Simulation summary

[DFT-r2SCAN] ZrRhCuSi2 (space group I-4m2), (100) surface, 3.7 Å film: average DOS within approximately ±0.2 eV of the Fermi level = 0.607 states/eV per atom
[DFT-HSE06] ZrMo4, (100) film, about 7 Å thick ({210} on the underlying cubic axes), with Cr for the outermost Mo (remark: doubtful): average DOS within approximately ±0.2 eV of the Fermi level = 0.694 states/eV per atom
[DFT-HSE06] V3Al (space group P4/mmm), (110) surface, 6.5 Å film: average DOS within approximately ±0.2 eV of the Fermi level = 0.716 states/eV per atom
[DFT-HSE06] ZnMoNb₂ (space group P4/mmm, no. 123), (110)-oriented surface, slab thickness = 4.6 Å: average DOS within approximately ±0.2 eV of the Fermi level = 1.073 states/eV per atom
[DFT (LDA)] Ir₃Hf₂Mg (space group P4/mmm, no. 123), (101)-oriented surface, slab thickness = 9.0 Å: average DOS within approximately ±0.2 eV of the Fermi level = 0.505 states/eV per atom
[HISS] EuGa4 (space group I4/mmm), (100) surface, 8.6 Å film: average DOS within approximately ±0.2 eV of the Fermi level = 0.321 states/eV per atom, spin polarization ratio near the Fermi energy = -17.15 %, largest single-site spin moment (m_max) = 7.005 μB
[BEEF-vdW] MoNb, slab model of the (110) surface, thickness t ≈ 9 Å: average DOS within approximately ±0.2 eV of the Fermi level = 0.930 states/eV per atom
[DFT-r2SCAN] VSc₂C₂ (space group C2/c, no. 15), (010)-oriented surface, slab thickness = 9.7 Å: average DOS within approximately ±0.2 eV of the Fermi level = 0.730 states/eV per atom